Task: estimate the HSE06 result for Mg2La2Sb2N(100) surface [I4/mmm, tetragonal] (9.1 Å thick).
Answer: ionization potential (IP) 3.44 eV

Q: What does PBEsol give for the (10-10) surface of cesium scandium cobalt bromide Cs2ScCoBr6 [P-3m1, trigonal] (19.7 Å thick)?
A: The ionization potential (IP) is 3.30 eV.